Relaxed structures from a DFT study of Cr on Hf's site in HfZrO4 (P-1)

They can include metastable forms and reference structures, such as a clean host or a free molecule. Learned potentials proposed many of the starting structures, and made any amorphous part.

A periodic cell (CrHf11O48Zr12, charge -2, atomic moments summing to 3.5 μB), relaxed in r2SCAN with forces of up to 0.22 eV/Å left:
72
Lattice="-6.0065 5.1987 -5.2178 -6.0416 -5.2094 -5.2139 -3.3502 0.0228 10.493" pbc="T T T"
O -8.509 -0.885 -7.011
Zr -10.231 0.267 -6.776
Hf -7.327 -2.386 -6.301
Hf -7.31 2.844 -6.299
O -9.024 1.764 -6.014
O -10.921 -1.263 -5.338
O -6.268 -3.895 -5.129
O -6.238 1.325 -5.103
O -11.335 1.313 -5.05
O -8.117 -1.736 -4.414
O -8.054 3.504 -4.417
Hf -9.822 -2.813 -4.151
Hf -9.758 2.402 -4.116
Zr -6.867 -0.259 -3.707
Zr -12.027 -0.199 -3.691
O -8.6 0.889 -3.409
O -5.341 -1.36 -2.698
O -10.45 -1.347 -2.729
O -5.298 3.829 -2.734
O -10.91 1.366 -2.465
O -5.809 1.355 -2.495
O -5.95 -3.97 -2.339
O -12.747 -0.858 -1.772
O -7.645 -0.896 -1.793
O -2.474 -0.854 -1.804
O -7.638 4.3 -1.804
Zr -9.341 0.23 -1.498
Zr -4.238 0.196 -1.54
Zr -14.474 0.286 -1.454
Hf -6.43 -2.398 -1.1
Hf -6.433 2.838 -1.094
O -8.193 -3.443 -0.787
O -8.143 1.74 -0.786
O -3.043 1.751 -0.827
O -10.022 -1.268 -0.113
O -4.868 -1.268 -0.094
O -10.458 1.305 0.144
O -5.359 1.28 0.112
O -12.324 -1.756 0.838
O -7.207 -1.721 0.813
O -7.18 3.484 0.816
Hf -8.939 -2.788 1.102
Hf -8.906 2.41 1.109
Zr -6.017 -0.216 1.526
Zr -0.814 -0.137 1.512
Zr -11.204 -0.176 1.564
O -7.757 -4.303 1.804
O -12.897 0.825 1.848
O -7.737 0.899 1.8
O -2.614 0.892 1.787
O -9.551 -1.333 2.505
O -4.427 -1.339 2.508
O -9.521 3.875 2.533
O -4.919 1.374 2.731
O -10.058 -3.815 2.753
O -10.046 1.395 2.765
O -6.731 -0.849 3.444
Zr -3.313 0.246 3.706
Zr -8.482 0.251 3.73
Hf -5.548 2.839 4.148
Hf -5.553 -2.357 4.169
O -7.234 -3.451 4.396
O -7.273 1.771 4.431
O -3.94 -1.25 5.12
O -9.201 -1.157 5.089
O -9.072 3.976 5.152
O -4.466 1.296 5.348
O -6.245 -1.7 6.04
Cr -7.935 -2.687 6.15
Hf -8.018 2.411 6.346
Zr -5.114 -0.21 6.759
O -6.858 0.887 7.04

A periodic cell (CrHf23O96Zr24, charge +1, atomic moments summing to 0.9 μB), relaxed in r2SCAN:
144
Lattice="4.2063 -10.4216 -5.2528 -4.2767 -10.3946 5.2606 -6.9153 -0.0147 -10.4522" pbc="T T T"
Zr -3.58 -10.614 -14.154
O -2.662 -9.292 -12.738
O -4.389 -11.383 -12.289
O -4.256 -6.122 -12.284
Zr -1.008 -10.215 -11.918
Hf -3.183 -12.825 -11.562
Hf -3.135 -7.672 -11.578
O -4.868 -13.922 -11.247
O -4.883 -8.701 -11.248
O -6.67 -16.937 -10.59
O -6.727 -11.721 -10.565
O -1.613 -11.7 -10.57
O -6.692 -6.496 -10.582
O -6.696 -1.272 -10.568
O -7.101 -19.481 -10.264
O -2.029 -9.143 -10.273
O -4.03 -17.306 -9.742
O -3.923 -12.166 -9.654
O -3.891 -6.963 -9.667
Cr -5.437 -18.38 -9.606
Hf -5.641 -13.247 -9.371
Hf -5.607 -8.037 -9.386
Hf -0.471 -8.032 -9.372
Hf -5.599 -2.816 -9.375
Zr -7.824 -5.424 -8.956
Zr -2.702 -5.449 -8.967
Zr -7.81 -15.922 -8.942
Zr -2.708 -15.801 -8.925
Zr -2.728 -10.656 -8.916
Zr -7.858 -10.645 -8.933
O -4.452 -14.756 -8.663
O 0.695 -9.537 -8.669
O -4.41 -4.307 -8.664
O -4.451 -9.55 -8.645
O -6.245 -17.176 -8.067
O -1.138 -11.794 -7.96
O -6.22 -6.555 -7.968
O -1.124 -6.572 -7.982
O -6.281 -11.789 -7.942
O -6.211 -1.375 -7.95
O -6.751 -14.305 -7.721
O -1.645 -14.285 -7.738
O -6.751 -9.052 -7.724
O -1.613 -9.07 -7.703
O -6.729 -3.855 -7.725
O -3.46 -16.531 -7.069
O 1.688 -11.319 -7.069
O -8.564 -11.251 -6.986
O -3.449 -11.307 -7.008
O -8.531 -6.084 -7.041
O -3.426 -6.086 -7.034
Zr -5.182 -15.432 -6.756
Zr -5.136 -4.966 -6.752
Zr -5.169 -10.196 -6.745
Zr -0.027 -10.199 -6.749
Hf -7.314 -7.557 -6.374
Hf -2.295 -18.021 -6.312
Hf -7.397 -12.806 -6.311
Hf -2.267 -12.82 -6.305
Hf -2.258 -7.602 -6.319
O -4.017 -19.107 -6.04
O -9.101 -13.87 -6.012
O -3.984 -13.924 -6.027
O -4.003 -8.667 -6.025
O 1.194 -8.713 -6.028
O -9.122 -8.562 -6.013
O -3.958 -3.447 -6.045
O -5.854 -16.906 -5.365
O -0.712 -16.904 -5.35
O -0.688 -6.495 -5.36
O -5.825 -11.691 -5.32
O -0.705 -11.697 -5.348
O -5.851 -6.475 -5.323
O -6.316 -14.333 -5.105
O -1.17 -14.343 -5.122
O -6.351 -9.117 -5.093
O -1.16 -9.135 -5.111
O -6.259 -3.916 -5.103
O -1.156 -3.925 -5.131
O 2.115 -12.138 -4.453
O 2.129 -6.945 -4.469
O -3.008 -1.705 -4.465
O -3.042 -17.346 -4.44
O -3.026 -12.165 -4.42
O -8.19 -12.052 -4.431
O -3.014 -6.945 -4.422
Hf 0.408 -13.219 -4.153
Hf 0.412 -8.035 -4.152
Hf -4.729 -13.261 -4.135
Hf -4.724 -8.017 -4.123
Hf -4.694 -2.814 -4.13
Zr -1.829 -15.846 -3.707
Zr -6.889 -10.66 -3.703
Zr -1.827 -10.64 -3.708
Zr -1.799 -5.429 -3.715
O 1.574 -14.736 -3.452
O -8.936 -9.2 -3.489
O -3.565 -14.752 -3.419
O -3.573 -9.541 -3.426
O 1.589 -9.524 -3.428
O -3.532 -4.321 -3.429
O -0.249 -16.981 -2.736
O -5.384 -11.76 -2.735
O -0.256 -11.773 -2.737
O -5.355 -6.565 -2.718
O -0.211 -6.568 -2.744
O -0.761 -19.476 -2.468
O -0.736 -14.264 -2.502
O -5.873 -14.244 -2.481
O -5.886 -9.06 -2.486
O -0.731 -9.063 -2.501
O -0.689 -3.856 -2.508
O -7.723 -11.24 -1.865
O -2.559 -16.505 -1.793
O -2.555 -11.292 -1.787
O -2.522 -6.083 -1.798
Zr 0.913 -4.992 -1.553
Zr -4.291 -15.391 -1.502
Zr 0.851 -15.395 -1.537
Zr -4.262 -10.177 -1.491
Zr 0.852 -10.205 -1.528
Zr -4.244 -4.987 -1.5
Hf -1.374 -18.005 -1.064
Hf -6.525 -12.769 -1.081
Hf -1.377 -12.81 -1.084
Hf -1.347 -7.594 -1.092
Hf -1.343 -2.389 -1.082
O -3.096 -13.878 -0.792
O -3.073 -8.669 -0.793
O -3.055 -3.468 -0.8
O -4.949 -11.682 -0.105
O -0.281 -14.363 0.109
O -5.395 -9.12 0.145
O -0.28 -9.136 0.118
O -0.228 -3.914 0.102
O -2.135 -12.144 0.822
O -2.104 -6.934 0.804
Hf -3.839 -13.241 1.107
Hf -3.82 -8.01 1.107
Zr -6.061 -10.621 1.549
O -2.648 -14.746 1.807
O -2.651 -9.506 1.843
O -4.467 -11.753 2.527
Zr -3.41 -10.19 3.744

A periodic cell (CrHf11O48Zr12, charge +2), relaxed in HSE06 with forces of up to 0.14 eV/Å left:
72
Lattice="-6.0065 5.1987 -5.2178 -6.0416 -5.2094 -5.2139 -3.3502 0.0228 10.493" pbc="T T T"
O -8.592 -0.854 -7.131
Zr -10.326 0.168 -6.591
Hf -7.354 -2.3 -6.309
Hf -7.356 2.823 -6.285
O -9.067 1.685 -6.013
O -10.954 -1.29 -5.276
O -6.239 1.349 -5.083
O -11.352 1.266 -4.962
O -6.038 -3.766 -4.942
O -8.167 -1.645 -4.489
O -8.126 3.549 -4.462
Hf -9.821 -2.819 -4.068
Hf -9.769 2.394 -4.118
Zr -6.911 -0.225 -3.764
Zr -12.07 -0.231 -3.626
O -8.576 0.89 -3.393
O -5.277 -1.88 -3.137
O -10.468 -1.348 -2.675
O -5.332 3.784 -2.679
O -5.765 1.224 -2.457
O -10.872 1.335 -2.426
O -5.972 -4.143 -2.174
O -7.527 -0.96 -1.882
O -2.571 -0.948 -1.899
O -7.735 4.198 -1.832
O -12.776 -0.842 -1.73
Zr -9.3 0.19 -1.511
Zr -14.489 0.231 -1.415
Zr -4.15 0.276 -1.447
Hf -6.478 2.78 -1.059
Hf -6.507 -2.514 -1.022
O -8.222 -3.536 -0.692
O -8.173 1.671 -0.734
O -2.965 1.687 -0.73
O -4.931 -1.281 -0.228
O -9.994 -1.253 -0.074
O -10.546 1.298 0.172
O -5.323 1.293 0.166
O -7.221 -1.737 0.823
O -12.372 -1.62 0.833
O -7.24 3.511 0.809
Hf -8.943 2.402 1.136
Hf -8.926 -2.825 1.162
Zr -11.072 -0.234 1.535
Zr -6.051 -0.211 1.513
Zr -0.864 -0.19 1.602
O -7.743 0.909 1.833
O -13.104 1.182 1.767
O -7.739 -4.285 1.924
O -2.559 0.944 1.888
O -9.599 -1.328 2.502
O -4.471 -1.334 2.469
O -9.554 3.894 2.562
O -10.085 -3.865 2.846
O -4.906 1.35 2.779
O -10.071 1.369 2.765
O -6.749 -0.85 3.429
Zr -3.357 0.213 3.725
Zr -8.44 0.29 3.742
Hf -5.543 -2.376 4.078
Hf -5.543 2.838 4.184
O -7.339 -3.344 4.461
O -7.266 1.775 4.485
O -9.203 -1.125 5.05
O -4.124 -1.256 5.168
O -9.147 4.026 5.191
O -4.484 1.314 5.421
O -6.518 -1.746 5.986
Cr -7.83 -2.794 6.215
Hf -8.019 2.417 6.374
Zr -5.097 -0.141 6.832
O -6.829 0.901 7.092

A periodic cell (CrHf11O48Zr12, charge +1, net moment 1 μB), relaxed in HSE06 with forces of up to 0.16 eV/Å left:
72
Lattice="-6.0065 5.1987 -5.2178 -6.0416 -5.2094 -5.2139 -3.3502 0.0228 10.493" pbc="T T T"
O -8.589 -0.854 -7.125
Zr -10.33 0.172 -6.606
Hf -7.366 -2.352 -6.298
Hf -7.356 2.807 -6.282
O -9.07 1.687 -6.015
O -10.957 -1.291 -5.29
O -6.229 1.288 -5.09
O -6.137 -3.824 -4.985
O -11.351 1.263 -4.981
O -8.166 -1.672 -4.483
O -8.101 3.511 -4.441
Hf -9.834 -2.833 -4.095
Hf -9.763 2.374 -4.1
Zr -6.854 -0.3 -3.731
Zr -12.071 -0.221 -3.627
O -8.582 0.875 -3.381
O -5.314 -1.637 -2.936
O -10.486 -1.35 -2.687
O -5.323 3.803 -2.695
O -5.785 1.264 -2.469
O -10.899 1.345 -2.42
O -5.952 -4.118 -2.225
O -2.532 -0.921 -1.86
O -7.592 -0.943 -1.844
O -7.713 4.222 -1.821
O -12.788 -0.837 -1.727
Zr -9.31 0.201 -1.518
Zr -4.199 0.217 -1.496
Zr -14.521 0.231 -1.418
Hf -6.448 -2.465 -1.099
Hf -6.478 2.786 -1.068
O -3.011 1.682 -0.761
O -8.191 -3.518 -0.724
O -8.181 1.689 -0.732
O -4.907 -1.284 -0.173
O -10.01 -1.254 -0.076
O -5.349 1.277 0.149
O -10.545 1.3 0.186
O -7.215 -1.719 0.797
O -12.383 -1.617 0.829
O -7.231 3.508 0.822
Hf -8.906 -2.819 1.129
Hf -8.933 2.397 1.143
Zr -11.075 -0.243 1.544
Zr -6.041 -0.225 1.515
Zr -0.859 -0.181 1.572
O -7.743 0.902 1.846
O -13.093 1.22 1.771
O -7.735 -4.268 1.933
O -2.576 0.926 1.864
O -9.596 -1.336 2.505
O -4.459 -1.337 2.49
O -9.553 3.887 2.557
O -10.081 -3.863 2.827
O -10.07 1.358 2.774
O -4.91 1.352 2.771
O -6.757 -0.869 3.421
Zr -3.338 0.23 3.723
Zr -8.449 0.26 3.751
Hf -5.535 -2.352 4.118
Hf -5.552 2.841 4.176
O -7.338 -3.346 4.509
O -7.264 1.757 4.481
O -9.157 -1.213 5.073
O -4.081 -1.252 5.162
O -9.137 3.988 5.177
O -4.471 1.31 5.405
O -6.473 -1.668 6.003
Cr -7.826 -2.785 6.185
Hf -8.03 2.407 6.37
Zr -5.124 -0.163 6.813
O -6.817 0.932 7.095

A periodic cell (CrHf11O48Zr12, net moment 2 μB), relaxed in HSE06 with forces of up to 0.17 eV/Å left:
72
Lattice="-6.0065 5.1987 -5.2178 -6.0416 -5.2094 -5.2139 -3.3502 0.0228 10.493" pbc="T T T"
O -8.577 -0.862 -7.088
Zr -10.306 0.244 -6.703
Hf -7.359 -2.369 -6.302
Hf -7.339 2.808 -6.293
O -9.055 1.711 -6.007
O -10.936 -1.267 -5.325
O -6.234 1.247 -5.1
O -6.14 -3.851 -5.04
O -11.348 1.277 -5.021
O -8.124 -1.701 -4.459
O -8.075 3.499 -4.424
Hf -9.824 -2.827 -4.126
Hf -9.758 2.374 -4.099
Zr -6.847 -0.302 -3.687
Zr -12.046 -0.221 -3.663
O -8.58 0.872 -3.377
O -5.323 -1.459 -2.739
O -10.475 -1.353 -2.706
O -5.321 3.83 -2.722
O -5.793 1.306 -2.477
O -10.906 1.338 -2.441
O -5.953 -4.023 -2.304
O -12.786 -0.877 -1.771
O -7.646 -0.928 -1.812
O -2.519 -0.908 -1.843
O -7.682 4.264 -1.813
Zr -9.327 0.21 -1.501
Zr -4.237 0.179 -1.516
Zr -14.495 0.228 -1.443
Hf -6.44 -2.421 -1.083
Hf -6.454 2.81 -1.078
O -3.014 1.692 -0.79
O -8.202 -3.487 -0.74
O -8.166 1.707 -0.749
O -4.89 -1.273 -0.098
O -10.043 -1.248 -0.075
O -5.348 1.272 0.135
O -10.499 1.3 0.172
O -12.377 -1.673 0.831
O -7.222 -1.71 0.815
O -7.209 3.502 0.814
Hf -8.929 -2.803 1.128
Hf -8.913 2.39 1.137
Zr -11.175 -0.195 1.541
Zr -6.021 -0.226 1.533
Zr -0.848 -0.171 1.552
O -2.588 0.908 1.839
O -13 1.055 1.787
O -7.739 -4.285 1.89
O -7.729 0.895 1.855
O -9.611 -1.323 2.522
O -4.441 -1.344 2.514
O -9.558 3.876 2.54
O -10.071 -3.862 2.804
O -4.909 1.345 2.76
O -10.057 1.356 2.774
O -6.755 -0.888 3.43
Zr -3.328 0.235 3.727
Zr -8.462 0.229 3.75
Hf -5.531 -2.371 4.134
Hf -5.556 2.829 4.165
O -7.24 -3.482 4.491
O -7.274 1.737 4.468
O -9.085 -1.279 5.137
O -4.052 -1.251 5.159
O -9.123 3.972 5.157
O -4.476 1.296 5.396
O -6.44 -1.705 6.014
Cr -7.855 -2.805 6.144
Hf -8.035 2.395 6.361
Zr -5.135 -0.188 6.798
O -6.836 0.901 7.08

A periodic cell (CrHf11O48Zr12, charge -1, net moment 3 μB), relaxed in HSE06 with forces of up to 0.15 eV/Å left:
72
Lattice="-6.0065 5.1987 -5.2178 -6.0416 -5.2094 -5.2139 -3.3502 0.0228 10.493" pbc="T T T"
O -8.56 -0.875 -7.047
Zr -10.276 0.262 -6.752
Hf -7.346 -2.392 -6.303
Hf -7.333 2.814 -6.296
O -9.049 1.726 -5.993
O -10.934 -1.263 -5.328
O -6.235 -3.907 -5.082
O -6.24 1.242 -5.098
O -11.348 1.286 -5.027
O -8.114 -1.719 -4.44
O -8.066 3.491 -4.415
Hf -9.83 -2.822 -4.128
Hf -9.762 2.376 -4.092
Zr -6.861 -0.293 -3.679
Zr -12.043 -0.214 -3.664
O -8.588 0.872 -3.374
O -5.337 -1.435 -2.726
O -10.472 -1.35 -2.711
O -5.323 3.821 -2.727
O -5.801 1.311 -2.476
O -10.912 1.34 -2.438
O -5.961 -4.011 -2.316
O -12.778 -0.866 -1.761
O -7.654 -0.923 -1.801
O -2.505 -0.883 -1.811
O -7.675 4.273 -1.805
Zr -9.341 0.215 -1.49
Zr -4.236 0.185 -1.521
Zr -14.497 0.246 -1.444
Hf -6.444 -2.423 -1.081
Hf -6.445 2.821 -1.081
O -3.037 1.717 -0.804
O -8.208 -3.479 -0.747
O -8.154 1.705 -0.749
O -10.047 -1.258 -0.086
O -4.89 -1.272 -0.097
O -5.352 1.267 0.135
O -10.481 1.288 0.166
O -12.36 -1.719 0.843
O -7.224 -1.712 0.819
O -7.196 3.492 0.823
Hf -8.95 -2.797 1.132
Hf -8.914 2.392 1.134
Zr -6.02 -0.229 1.539
Zr -0.837 -0.17 1.538
Zr -11.235 -0.167 1.569
O -7.726 0.894 1.849
O -2.6 0.895 1.822
O -12.942 0.961 1.833
O -7.745 -4.294 1.867
O -9.599 -1.321 2.533
O -4.446 -1.344 2.514
O -9.551 3.876 2.539
O -10.063 -3.845 2.786
O -10.045 1.365 2.779
O -4.914 1.351 2.754
O -6.754 -0.875 3.437
Zr -8.474 0.225 3.74
Zr -3.327 0.233 3.719
Hf -5.549 -2.368 4.169
Hf -5.559 2.827 4.163
O -7.274 -3.455 4.468
O -7.283 1.738 4.458
O -9.088 -1.274 5.147
O -3.989 -1.256 5.135
O -9.106 3.953 5.153
O -4.479 1.284 5.381
O -6.308 -1.707 6.044
Cr -7.934 -2.724 6.132
Hf -8.034 2.389 6.361
Zr -5.136 -0.221 6.778
O -6.85 0.88 7.072

A periodic cell (CrHf11O48Zr12, charge -2, net moment 4 μB), relaxed in HSE06 with forces of up to 0.19 eV/Å left:
72
Lattice="-6.0065 5.1987 -5.2178 -6.0416 -5.2094 -5.2139 -3.3502 0.0228 10.493" pbc="T T T"
O -8.505 -0.913 -6.981
Zr -10.202 0.195 -6.724
Hf -7.303 2.824 -6.273
Hf -7.284 -2.431 -6.248
O -9.03 1.729 -5.991
O -10.917 -1.275 -5.299
O -6.412 -4.041 -5.193
O -11.346 1.269 -5.053
O -6.236 1.305 -5.061
O -8.105 -1.752 -4.362
O -8.053 3.484 -4.384
Hf -9.815 -2.831 -4.102
Hf -9.78 2.386 -4.083
Zr -6.878 -0.253 -3.686
Cr -4.457 -2.772 -3.637
Zr -12.037 -0.224 -3.648
O -8.602 0.873 -3.38
O -10.454 -1.358 -2.691
O -5.297 3.859 -2.7
O -5.364 -1.262 -2.631
O -5.793 1.37 -2.461
O -5.807 -3.863 -2.438
O -10.913 1.333 -2.448
O -12.762 -0.896 -1.756
O -7.665 -0.896 -1.761
O -2.497 -0.87 -1.772
O -7.606 4.338 -1.761
Zr -9.352 0.22 -1.481
Zr -4.225 0.226 -1.491
Zr -14.485 0.265 -1.429
Hf -6.445 -2.385 -1.053
Hf -6.439 2.826 -1.061
O -8.181 -3.472 -0.776
O -8.163 1.734 -0.767
O -3.065 1.762 -0.792
O -10.012 -1.285 -0.081
O -4.87 -1.273 -0.063
O -10.463 1.25 0.18
O -5.36 1.257 0.155
O -12.296 -1.78 0.872
O -7.189 -1.749 0.857
O -7.169 3.451 0.851
Hf -8.933 -2.832 1.13
Hf -8.912 2.388 1.139
Zr -0.825 -0.162 1.511
Zr -11.142 -0.242 1.601
Zr -6.01 -0.228 1.575
O -7.764 -4.371 1.797
O -7.732 0.865 1.839
O -2.605 0.863 1.829
O -12.835 0.76 1.872
O -9.535 -1.354 2.543
O -4.434 -1.35 2.541
O -9.551 3.846 2.561
O -10.046 -3.838 2.743
O -4.91 1.343 2.762
O -10.033 1.351 2.804
O -6.734 -0.846 3.486
Zr -3.327 0.206 3.735
Zr -8.479 0.222 3.779
Hf -5.634 -2.413 4.229
Hf -5.551 2.813 4.173
O -7.275 -3.5 4.337
O -7.274 1.734 4.477
O -9.23 -1.148 5.13
O -3.958 -1.269 5.158
O -9.057 3.931 5.187
O -4.454 1.257 5.361
O -6.239 -1.755 6.119
Hf -8.011 2.403 6.388
Zr -5.113 -0.232 6.793
O -6.843 0.866 7.086

A periodic cell (CrHf11O48Zr12, charge -4, net moment 2 μB), relaxed in HSE06:
72
Lattice="-6.0065 5.1987 -5.2178 -6.0416 -5.2094 -5.2139 -3.3502 0.0228 10.493" pbc="T T T"
O -8.557 -0.896 -6.996
Zr -10.25 0.267 -6.686
Hf -7.312 -2.389 -6.303
Hf -7.309 2.84 -6.265
O -9.025 1.74 -5.939
O -10.932 -1.268 -5.296
O -6.311 -3.941 -5.114
O -6.247 1.302 -5.06
O -11.337 1.293 -5.002
O -8.122 -1.732 -4.392
O -8.062 3.516 -4.373
Hf -9.808 -2.834 -4.12
Hf -9.762 2.404 -4.061
Zr -6.865 -0.281 -3.67
Zr -12.045 -0.225 -3.666
O -8.594 0.887 -3.354
O -10.45 -1.359 -2.704
O -5.311 3.852 -2.695
O -5.426 -1.264 -2.57
O -5.805 1.376 -2.465
O -10.928 1.319 -2.426
O -5.967 -3.99 -2.27
O -12.731 -0.85 -1.767
O -7.718 -0.928 -1.768
O -2.516 -0.876 -1.785
O -7.652 4.303 -1.749
Zr -9.358 0.217 -1.468
Zr -4.255 0.172 -1.518
Zr -14.461 0.297 -1.473
Hf -6.461 -2.396 -1.059
Hf -6.446 2.826 -1.061
O -8.25 -3.429 -0.767
O -8.138 1.717 -0.768
O -3.055 1.741 -0.806
O -10.048 -1.274 -0.089
O -4.879 -1.281 -0.056
O -5.351 1.249 0.143
O -10.393 1.28 0.186
O -12.333 -1.766 0.882
O -7.195 -1.746 0.886
O -7.142 3.404 0.865
Hf -8.916 2.398 1.144
Hf -8.937 -2.825 1.185
Zr -0.812 -0.137 1.548
Zr -11.263 -0.153 1.56
Zr -6.006 -0.221 1.586
O -7.82 -4.473 1.655
O -7.748 0.86 1.828
O -2.598 0.884 1.835
O -12.907 0.892 2.01
O -9.611 -1.298 2.512
O -4.409 -1.319 2.498
O -9.591 3.838 2.559
O -10.135 -3.834 2.728
O -4.904 1.372 2.748
O -10.045 1.37 2.81
O -6.635 -0.682 3.538
O -7.641 -3.028 3.763
Zr -8.475 0.23 3.76
Zr -3.347 0.218 3.756
Hf -5.711 -2.456 4.232
Hf -5.547 2.827 4.177
O -7.322 1.811 4.441
O -9.245 -1.128 5.111
O -3.947 -1.252 5.156
O -9.102 3.938 5.206
O -4.507 1.266 5.366
Cr -7.734 -3.193 5.831
O -6.275 -1.818 6.091
Hf -8.04 2.417 6.374
Zr -5.16 -0.273 6.759
O -6.898 0.829 7.037

A periodic cell (CrHf11O48Zr12, charge -3, net moment 1 μB), relaxed in HSE06 with forces of up to 0.22 eV/Å left:
72
Lattice="-6.0065 5.1987 -5.2178 -6.0416 -5.2094 -5.2139 -3.3502 0.0228 10.493" pbc="T T T"
O -8.5 -0.866 -7.002
Zr -10.277 0.299 -6.785
Hf -7.319 -2.399 -6.279
Hf -7.328 2.83 -6.261
O -8.972 1.72 -5.926
O -6.463 -4.039 -5.255
O -10.952 -1.257 -5.285
O -6.228 1.298 -5.059
O -11.376 1.3 -5.043
O -8.125 -1.741 -4.382
O -8.06 3.491 -4.374
Hf -9.839 -2.808 -4.123
Hf -9.773 2.389 -4.094
Cr -4.533 -2.759 -3.72
Zr -6.894 -0.257 -3.689
Zr -12.04 -0.212 -3.665
O -8.605 0.881 -3.355
O -10.464 -1.348 -2.69
O -5.321 3.849 -2.713
O -5.362 -1.234 -2.639
O -5.997 -3.845 -2.547
O -5.808 1.373 -2.46
O -10.921 1.334 -2.44
O -12.785 -0.895 -1.777
O -7.668 -0.902 -1.774
O -2.499 -0.852 -1.775
O -7.637 4.335 -1.773
Zr -9.346 0.225 -1.477
Zr -4.235 0.229 -1.495
Zr -14.51 0.282 -1.443
Hf -6.402 -2.404 -1.081
Hf -6.441 2.856 -1.069
O -8.187 -3.477 -0.78
O -8.165 1.737 -0.761
O -3.098 1.796 -0.822
O -10.03 -1.273 -0.083
O -4.857 -1.255 -0.06
O -5.379 1.264 0.146
O -10.47 1.267 0.18
O -7.2 -1.723 0.829
O -7.205 3.48 0.84
O -12.325 -1.754 0.858
Hf -8.938 -2.815 1.104
Hf -8.921 2.397 1.137
Zr -0.83 -0.141 1.499
Zr -11.179 -0.215 1.616
Zr -6.02 -0.228 1.562
O -7.763 -4.335 1.809
O -7.737 0.883 1.843
O -2.668 0.855 1.797
O -12.853 0.825 1.851
O -9.536 -1.334 2.53
O -4.457 -1.348 2.542
O -9.566 3.869 2.54
O -10.064 -3.815 2.708
O -10.033 1.372 2.802
O -4.942 1.358 2.757
O -6.757 -0.855 3.469
Zr -3.337 0.223 3.716
Zr -8.494 0.225 3.776
Hf -5.65 -2.407 4.232
Hf -5.569 2.831 4.17
O -7.289 -3.507 4.377
O -7.279 1.733 4.474
O -3.987 -1.261 5.146
O -9.223 -1.165 5.134
O -9.062 3.938 5.165
O -4.47 1.268 5.347
O -6.283 -1.726 6.102
Hf -8.031 2.415 6.388
Zr -5.137 -0.226 6.779
O -6.853 0.887 7.082

A periodic cell (CrHf11O48Zr12, charge -3, net moment 3 μB), relaxed in HSE06 with forces of up to 0.20 eV/Å left:
72
Lattice="-6.0065 5.1987 -5.2178 -6.0416 -5.2094 -5.2139 -3.3502 0.0228 10.493" pbc="T T T"
O -8.49 -0.875 -7.004
Zr -10.271 0.273 -6.782
Hf -7.314 -2.398 -6.275
Hf -7.332 2.83 -6.262
O -8.978 1.724 -5.933
O -10.954 -1.264 -5.284
O -6.444 -4.037 -5.243
O -11.382 1.297 -5.051
O -6.232 1.308 -5.06
O -8.125 -1.743 -4.38
O -8.065 3.495 -4.378
Hf -9.838 -2.811 -4.119
Hf -9.775 2.39 -4.1
Cr -4.508 -2.752 -3.656
Zr -12.043 -0.213 -3.666
Zr -6.904 -0.248 -3.695
O -8.61 0.886 -3.359
O -10.465 -1.348 -2.691
O -5.324 3.845 -2.712
O -5.38 -1.219 -2.644
O -5.986 -3.839 -2.539
O -5.809 1.379 -2.461
O -10.921 1.337 -2.447
O -12.783 -0.894 -1.775
O -7.675 -0.895 -1.774
O -2.505 -0.853 -1.777
O -7.633 4.34 -1.77
Zr -9.352 0.224 -1.477
Zr -4.236 0.235 -1.496
Zr -14.506 0.283 -1.443
Hf -6.414 -2.394 -1.077
Hf -6.449 2.853 -1.067
O -8.187 -3.476 -0.782
O -8.17 1.738 -0.764
O -3.094 1.794 -0.818
O -10.028 -1.279 -0.084
O -4.862 -1.258 -0.066
O -5.379 1.266 0.146
O -10.474 1.267 0.177
O -7.201 -1.723 0.836
O -7.208 3.478 0.841
O -12.32 -1.761 0.859
Hf -8.933 -2.818 1.104
Hf -8.927 2.398 1.136
Zr -0.834 -0.145 1.499
Zr -11.171 -0.226 1.611
Zr -6.024 -0.224 1.563
O -7.766 -4.34 1.803
O -12.86 0.786 1.834
O -7.739 0.886 1.84
O -2.662 0.857 1.799
O -9.528 -1.34 2.529
O -4.458 -1.347 2.536
O -9.569 3.87 2.542
O -10.062 -3.814 2.714
O -10.035 1.37 2.8
O -4.939 1.361 2.756
O -6.756 -0.854 3.472
Zr -3.337 0.224 3.717
Zr -8.493 0.229 3.774
Hf -5.646 -2.404 4.226
Hf -5.57 2.83 4.169
O -7.283 -3.5 4.359
O -7.279 1.733 4.471
O -3.984 -1.257 5.145
O -9.233 -1.153 5.127
O -9.062 3.94 5.17
O -4.469 1.269 5.349
O -6.271 -1.736 6.111
Hf -8.029 2.413 6.385
Zr -5.131 -0.221 6.782
O -6.853 0.886 7.081
